Relaxed structures from a DFT study of Al(CH3)3 adsorbed on Al/Co-terminated CoAl(110) precovered with 6.6 CO per nm²

They can include metastable forms and reference structures, such as a clean host or a free molecule. Learned potentials proposed many of the starting structures, and made any amorphous part.

A slab (Al33C9Co32H9O6), relaxed in rev-vdW-DF2 with the first 32 atoms held:
89
Lattice="9.8332 0 0 -3.2777 9.2708 0 0 0 25" pbc="T T F"
Al 0 0 6
Co 2.458 0 6
Al 4.917 0 6
Co 7.375 0 6
Co -0.819 2.318 6
Al 1.639 2.318 6
Co 4.097 2.318 6
Al 6.555 2.318 6
Al -1.639 4.635 6
Co 0.819 4.635 6
Al 3.278 4.635 6
Co 5.736 4.635 6
Co -2.458 6.953 6
Al 0 6.953 6
Co 2.458 6.953 6
Al 4.917 6.953 6
Co 0.819 1.159 8.007
Al 3.278 1.159 8.007
Co 5.736 1.159 8.007
Al 8.194 1.159 8.007
Al 0 3.477 8.007
Co 2.458 3.477 8.007
Al 4.917 3.477 8.007
Co 7.375 3.477 8.007
Co -0.819 5.794 8.007
Al 1.639 5.794 8.007
Co 4.097 5.794 8.007
Al 6.555 5.794 8.007
Al -1.639 8.112 8.007
Co 0.819 8.112 8.007
Al 3.278 8.112 8.007
Co 5.736 8.112 8.007
Al -0.001 0.008 9.997
Co 2.44 0.031 10.011
Al 4.927 0.01 10.021
Al 1.626 2.327 10.01
Co 4.08 2.308 10.041
Al 6.542 2.294 10.022
Co 8.993 2.319 10.031
Al -1.641 4.643 9.989
Al 3.273 4.631 10.005
Co 5.734 4.623 10.011
Co 0.814 4.652 10.029
Co 2.477 6.942 10.01
Al 4.922 6.945 9.991
Co -2.449 6.964 10.01
Al 0.005 6.971 9.999
Co 4.121 9.246 10.023
Co 5.739 1.155 12.045
Al 4.899 3.45 12.028
Al -0.032 3.501 12.01
Co 7.349 3.516 12.037
Co 4.11 5.78 12.044
Al 6.561 5.805 11.975
Co 0.819 8.139 11.955
Co 5.761 8.091 12.015
Al -1.605 8.151 12.026
Al 3.274 1.138 12.123
Al 8.136 1.144 12.066
Co 0.768 1.186 12.057
Co 2.423 3.497 12.063
Co -0.818 5.819 12.056
Al 1.636 5.853 12.062
Al 3.248 8.108 12.056
C 5.884 7.989 13.748
C 0.559 1.297 13.784
C 2.234 3.63 13.791
C 7.274 3.568 13.772
C 4.356 5.559 13.76
C -0.914 6.007 13.778
C 6.686 0.711 13.886
H 7.675 1.085 14.235
Al 0.999 8.461 14.318
H 3.405 8.96 14.314
H 5.972 1.321 14.462
O 0.37 1.392 14.926
O 7.219 3.6 14.932
O 2.086 3.735 14.938
O 4.554 5.379 14.889
O -1.007 6.15 14.931
O 5.968 7.922 14.905
H 3.362 1.632 15.013
H 1.914 6.106 15.183
C 3.532 0.637 15.441
C 1.858 7.145 15.524
H 2.873 7.445 15.835
H 2.577 0.307 15.882
H 4.24 0.76 16.279
H 1.232 7.154 16.433

A slab (Al33C9Co32H9O6), relaxed in rev-vdW-DF2 with the first 32 atoms held:
89
Lattice="9.8332 0 0 -3.2777 9.2708 0 0 0 25" pbc="T T F"
Al 0 0 6
Co 2.458 0 6
Al 4.917 0 6
Co 7.375 0 6
Co -0.819 2.318 6
Al 1.639 2.318 6
Co 4.097 2.318 6
Al 6.555 2.318 6
Al -1.639 4.635 6
Co 0.819 4.635 6
Al 3.278 4.635 6
Co 5.736 4.635 6
Co -2.458 6.953 6
Al 0 6.953 6
Co 2.458 6.953 6
Al 4.917 6.953 6
Co 0.819 1.159 8.007
Al 3.278 1.159 8.007
Co 5.736 1.159 8.007
Al 8.194 1.159 8.007
Al 0 3.477 8.007
Co 2.458 3.477 8.007
Al 4.917 3.477 8.007
Co 7.375 3.477 8.007
Co -0.819 5.794 8.007
Al 1.639 5.794 8.007
Co 4.097 5.794 8.007
Al 6.555 5.794 8.007
Al -1.639 8.112 8.007
Co 0.819 8.112 8.007
Al 3.278 8.112 8.007
Co 5.736 8.112 8.007
Al 0.017 0.024 10.026
Co 2.463 0.013 10.034
Co 4.089 2.311 10.032
Al 6.551 2.31 9.992
Co 9.002 2.327 10.018
Co 0.804 4.649 10.021
Al 3.262 4.614 10.021
Co 5.726 4.617 10.011
Al 8.18 4.645 9.98
Co 2.468 6.941 10.018
Al 4.926 6.945 9.983
Co -2.453 6.973 10.009
Al 0 6.965 9.991
Al 1.652 9.262 9.998
Co 4.111 9.262 10.015
Al 1.628 2.326 10.065
Al 3.316 1.138 12.001
Al 8.216 1.146 11.992
Al 4.902 3.441 12.029
Al -0.034 3.503 11.977
Co 7.362 3.478 12.033
Co -0.847 5.829 12.018
Al 1.645 5.785 12.004
Co 4.135 5.758 12.034
Al 6.563 5.786 11.963
Al -1.633 8.146 12.031
Al 3.31 8.08 12.009
Co 5.751 8.085 12.035
Co 5.781 1.131 12.051
Co 0.858 8.083 12.055
Co 0.817 1.19 12.194
Co 2.418 3.499 12.158
C 4.316 5.49 13.741
C -1.036 5.992 13.741
C 5.932 1.043 13.786
C 7.309 3.547 13.772
C 5.802 7.934 13.763
C 0.989 7.986 13.789
Al 2.005 2.149 14.065
H 8.784 1.269 14.229
C 1.723 4.298 14.154
H 1.811 5.399 14.152
C 0.041 1.403 14.279
H 0.689 4.16 14.521
H 0.376 0.581 14.928
O 6.071 0.966 14.937
H 0.059 2.321 14.914
O 7.283 3.588 14.933
O 4.453 5.295 14.882
O -1.176 6.115 14.89
O 5.838 7.825 14.921
O 1.105 7.886 14.942
H 2.402 4.097 15.01
C 2.858 1.665 15.758
H 2.997 0.579 15.867
H 3.846 2.137 15.87
H 2.231 2.003 16.6

A slab (Al33C9Co32H9O6), relaxed in rev-vdW-DF2 with the first 32 atoms held:
89
Lattice="9.8332 0 0 -3.2777 9.2708 0 0 0 25" pbc="T T F"
Al 0 0 6
Co 2.458 0 6
Al 4.917 0 6
Co 7.375 0 6
Co -0.819 2.318 6
Al 1.639 2.318 6
Co 4.097 2.318 6
Al 6.555 2.318 6
Al -1.639 4.635 6
Co 0.819 4.635 6
Al 3.278 4.635 6
Co 5.736 4.635 6
Co -2.458 6.953 6
Al 0 6.953 6
Co 2.458 6.953 6
Al 4.917 6.953 6
Co 0.819 1.159 8.007
Al 3.278 1.159 8.007
Co 5.736 1.159 8.007
Al 8.194 1.159 8.007
Al 0 3.477 8.007
Co 2.458 3.477 8.007
Al 4.917 3.477 8.007
Co 7.375 3.477 8.007
Co -0.819 5.794 8.007
Al 1.639 5.794 8.007
Co 4.097 5.794 8.007
Al 6.555 5.794 8.007
Al -1.639 8.112 8.007
Co 0.819 8.112 8.007
Al 3.278 8.112 8.007
Co 5.736 8.112 8.007
Al 0.008 0 10.005
Co 2.468 0.012 10.025
Al 4.927 0.008 9.996
Al 1.638 2.337 10.013
Co 4.085 2.325 9.989
Al 6.552 2.303 9.995
Co 9.012 2.313 10.031
Al 3.26 4.627 10.009
Co 5.727 4.624 10.024
Al 8.185 4.629 10.006
Co 0.793 4.654 10.027
Al 4.923 6.947 10
Co -2.455 6.952 10.016
Al 0.002 6.965 10.006
Co 2.465 6.955 10.032
Co 4.124 9.251 10.005
Co 5.745 1.15 11.916
Al 8.194 1.138 12.039
Al 3.296 1.189 12.04
Al 4.9 3.438 12.027
Al -0.017 3.48 12.044
Co 2.438 3.491 12
Al 1.625 5.811 12.029
Al 6.559 5.778 12.002
Al -1.628 8.121 12.007
Al 3.295 8.123 12.038
Co 0.838 1.169 12.061
Co 7.349 3.434 12.074
Co -0.842 5.81 12.058
Co 4.102 5.77 12.067
Co 5.747 8.095 12.067
Co 0.85 8.152 12.077
C 4.191 5.515 13.747
C 1.023 1.141 13.788
C 7.255 3.23 13.795
C -0.968 5.897 13.792
C 5.761 8.05 13.813
C 1.019 8.322 13.798
H 2.366 3.539 13.929
H 1.577 5.167 14.415
C 1.729 4.108 14.675
H 0.763 3.617 14.839
O 1.152 1.093 14.942
O 4.27 5.318 14.916
O -1.062 5.963 14.948
O 7.234 3.119 14.952
O 5.761 8.014 14.973
O 1.124 8.393 14.953
H 4.44 2.127 15.319
Al 3.069 4.134 16.204
C 4.16 2.511 16.317
H 3.606 1.7 16.818
H 5.096 2.663 16.875
H 2.235 6.33 17.268
C 2.666 5.391 17.647
H 3.57 5.645 18.223
H 1.94 4.964 18.358

A slab (Al33C9Co32H9O6), relaxed in rev-vdW-DF2 with the first 32 atoms held:
89
Lattice="9.8332 0 0 -3.2777 9.2708 0 0 0 25" pbc="T T F"
Al 0 0 6
Co 2.458 0 6
Al 4.917 0 6
Co 7.375 0 6
Co -0.819 2.318 6
Al 1.639 2.318 6
Co 4.097 2.318 6
Al 6.555 2.318 6
Al -1.639 4.635 6
Co 0.819 4.635 6
Al 3.278 4.635 6
Co 5.736 4.635 6
Co -2.458 6.953 6
Al 0 6.953 6
Co 2.458 6.953 6
Al 4.917 6.953 6
Co 0.819 1.159 8.007
Al 3.278 1.159 8.007
Co 5.736 1.159 8.007
Al 8.194 1.159 8.007
Al 0 3.477 8.007
Co 2.458 3.477 8.007
Al 4.917 3.477 8.007
Co 7.375 3.477 8.007
Co -0.819 5.794 8.007
Al 1.639 5.794 8.007
Co 4.097 5.794 8.007
Al 6.555 5.794 8.007
Al -1.639 8.112 8.007
Co 0.819 8.112 8.007
Al 3.278 8.112 8.007
Co 5.736 8.112 8.007
Al 0.01 0.001 10.013
Co 2.465 0.009 10.03
Al 4.929 0.007 10.004
Al 1.64 2.329 9.994
Co 4.098 2.315 9.995
Al 6.551 2.302 9.999
Co 9.011 2.317 10.03
Al 3.266 4.631 9.993
Co 5.731 4.627 10.029
Al 8.186 4.636 10.005
Co 0.79 4.655 9.999
Al 4.918 6.946 10.013
Co -2.458 6.953 10.026
Al -0.003 6.962 10.009
Co 2.459 6.955 10.028
Co 4.124 9.253 10.011
Co 5.745 1.155 11.946
Co 2.448 3.482 11.908
Al 8.198 1.133 12.035
Al 0.009 3.498 12.022
Al 4.896 3.465 12.035
Al 1.618 5.782 12.022
Al 6.539 5.78 12.026
Al -1.625 8.129 12.028
Al 3.295 8.12 12.039
Co 0.844 1.205 12.078
Al 3.29 1.175 12.055
Co 7.364 3.441 12.073
Co -0.847 5.803 12.074
Co 4.062 5.763 12.074
Co 0.848 8.131 12.069
Co 5.759 8.098 12.081
C 0.932 1.462 13.793
C 7.363 3.196 13.761
C 3.842 5.64 13.792
C -0.908 5.813 13.82
C 5.882 8.021 13.82
C 1.032 8.154 13.797
H 5.223 1.471 14.157
H 4.376 3.035 14.569
O 0.967 1.611 14.946
C 4.665 2.038 14.945
O 7.392 3.042 14.934
O 3.706 5.587 14.945
O -0.961 5.818 14.978
O 5.987 7.953 14.973
O 1.148 8.129 14.953
H 3.749 1.483 15.197
H 3.775 9.163 16.051
Al 6.034 2.251 16.41
C 7.009 0.617 16.88
H 5.578 4.727 17.006
H 8.045 0.823 17.193
C 5.858 3.822 17.568
H 6.52 0.096 17.721
H 6.796 4.036 18.104
H 5.079 3.668 18.333

A slab (Al33C9Co32H9O6), relaxed in rev-vdW-DF2 with the first 32 atoms held:
89
Lattice="9.8332 0 0 -3.2777 9.2708 0 0 0 25" pbc="T T F"
Al 0 0 6
Co 2.458 0 6
Al 4.917 0 6
Co 7.375 0 6
Co -0.819 2.318 6
Al 1.639 2.318 6
Co 4.097 2.318 6
Al 6.555 2.318 6
Al -1.639 4.635 6
Co 0.819 4.635 6
Al 3.278 4.635 6
Co 5.736 4.635 6
Co -2.458 6.953 6
Al 0 6.953 6
Co 2.458 6.953 6
Al 4.917 6.953 6
Co 0.819 1.159 8.007
Al 3.278 1.159 8.007
Co 5.736 1.159 8.007
Al 8.194 1.159 8.007
Al 0 3.477 8.007
Co 2.458 3.477 8.007
Al 4.917 3.477 8.007
Co 7.375 3.477 8.007
Co -0.819 5.794 8.007
Al 1.639 5.794 8.007
Co 4.097 5.794 8.007
Al 6.555 5.794 8.007
Al -1.639 8.112 8.007
Co 0.819 8.112 8.007
Al 3.278 8.112 8.007
Co 5.736 8.112 8.007
Al 0.01 0.001 10.013
Co 2.465 0.009 10.03
Al 4.929 0.007 10.004
Al 1.64 2.329 9.994
Co 4.098 2.316 9.995
Al 6.551 2.302 9.999
Co 9.011 2.317 10.03
Al 3.266 4.631 9.993
Co 5.731 4.627 10.029
Al 8.186 4.636 10.005
Co 0.79 4.655 9.999
Al 4.918 6.946 10.013
Co -2.458 6.953 10.026
Al -0.003 6.962 10.009
Co 2.459 6.955 10.028
Co 4.124 9.253 10.01
Co 5.746 1.155 11.945
Co 2.448 3.482 11.908
Al 8.199 1.133 12.034
Al 0.008 3.498 12.022
Al 4.896 3.465 12.036
Al 1.618 5.782 12.022
Al 6.539 5.78 12.027
Al -1.625 8.129 12.028
Al 3.295 8.121 12.038
Co 0.844 1.205 12.078
Al 3.291 1.175 12.056
Co 7.363 3.44 12.073
Co -0.847 5.803 12.074
Co 4.062 5.763 12.074
Co 0.848 8.131 12.069
Co 5.759 8.098 12.081
C 0.932 1.462 13.793
C 7.362 3.191 13.76
C 3.839 5.642 13.792
C -0.909 5.812 13.82
C 5.876 8.024 13.821
C 1.031 8.156 13.798
H 5.213 1.475 14.163
H 4.365 3.038 14.573
O 0.966 1.611 14.946
O 7.392 3.034 14.932
O 3.7 5.59 14.945
C 4.658 2.043 14.952
O -0.964 5.817 14.978
O 5.977 7.958 14.974
O 1.147 8.132 14.953
H 3.744 1.488 15.209
H 3.764 9.169 16.073
Al 6.029 2.263 16.413
C 6.995 0.627 16.898
H 5.589 4.747 16.982
H 8.031 0.833 17.215
C 5.866 3.848 17.554
H 6.501 0.114 17.74
H 6.808 4.063 18.083
H 5.089 3.708 18.323

A slab (Al33C9Co32H9O6), relaxed in rev-vdW-DF2 with the first 32 atoms held:
89
Lattice="9.8332 0 0 -3.2777 9.2708 0 0 0 30" pbc="T T F"
Al 0 0 6
Co 2.458 0 6
Al 4.917 0 6
Co 7.375 0 6
Co -0.819 2.318 6
Al 1.639 2.318 6
Co 4.097 2.318 6
Al 6.555 2.318 6
Al -1.639 4.635 6
Co 0.819 4.635 6
Al 3.278 4.635 6
Co 5.736 4.635 6
Co -2.458 6.953 6
Al 0 6.953 6
Co 2.458 6.953 6
Al 4.917 6.953 6
Co 0.819 1.159 8.007
Al 3.278 1.159 8.007
Co 5.736 1.159 8.007
Al 8.194 1.159 8.007
Al 0 3.477 8.007
Co 2.458 3.477 8.007
Al 4.917 3.477 8.007
Co 7.375 3.477 8.007
Co -0.819 5.794 8.007
Al 1.639 5.794 8.007
Co 4.097 5.794 8.007
Al 6.555 5.794 8.007
Al -1.639 8.112 8.007
Co 0.819 8.112 8.007
Al 3.278 8.112 8.007
Co 5.736 8.112 8.007
Al 0.01 0 10.015
Co 2.466 0.01 10.03
Al 4.93 0.007 9.994
Co -0.818 2.317 10.031
Al 1.641 2.331 9.996
Co 4.098 2.319 9.978
Al 6.554 2.304 9.997
Al 3.266 4.63 9.996
Co 5.729 4.625 10.032
Al 8.185 4.635 10.016
Co 0.791 4.656 10.007
Al 4.92 6.944 10.015
Co -2.458 6.952 10.031
Al -0.004 6.962 10.014
Co 2.458 6.954 10.029
Co 4.126 9.251 10.007
Co 5.748 1.15 11.918
Co 2.448 3.486 11.918
Al 8.202 1.139 12.036
Al 3.3 1.193 12.034
Al 4.896 3.445 12.046
Al -0.004 3.496 12.038
Al 1.617 5.794 12.034
Al 6.542 5.775 12.039
Al -1.626 8.129 12.032
Al 3.3 8.111 12.034
Co 0.851 1.206 12.075
Co 7.347 3.428 12.074
Co 4.062 5.75 12.074
Co -0.836 5.808 12.086
Co 5.754 8.099 12.085
Co 0.857 8.159 12.074
C 1.016 1.432 13.791
C 7.232 3.171 13.79
C 3.851 5.552 13.789
C -0.871 5.835 13.831
C 5.784 8.075 13.831
C 1.034 8.394 13.788
O 1.111 1.562 14.941
O 7.178 3.013 14.939
O 3.717 5.449 14.938
O 1.139 8.53 14.937
O -0.899 5.857 14.99
O 5.808 8.057 14.989
H 4.892 2.969 17.003
H 6.215 3.823 17.834
C 5.157 3.529 17.913
H 4.575 4.467 17.891
H 3.667 0.393 18.612
H 2.476 1.41 19.417
C 3.508 1.028 19.499
Al 4.774 2.529 19.564
H 3.54 0.383 20.389
H 6.121 4.022 21.219
C 5.62 3.044 21.26
H 6.382 2.301 21.55
H 4.893 3.069 22.088
